Computed values

Calculations on Co2 Pt5 Sn1 (I4/mmm, tetragonal) (in the Ni5Co2Sn lattice) with HSE06 yield a calculated band gap of 0.00 eV. Calculations on ordered Hf3Al0.5Ga0.5N (Amm2, orthorhombic) with r2SCAN yield an average volume per atom of 16.4 Å^3/atom. Calculations on Co1 Mn2 O6 V1 (P1, triclinic) (in the CoMn2NbO6 lattice) with PBEsol yield a N(E) within ~0.2 eV of EF of 0.481 states/eV per atom, a spin polarization ratio near the Fermi energy of -96.01 % and a largest atomic spin magnetic moment of 3.439 Bohr magnetons. Calculations on As4 B1 In4 P1 (Imm2, orthorhombic) with TPSS (remark: doubtful: it includes the strain energy of another functional's geometry) yield a formation enthalpy of 0.04 eV per atom.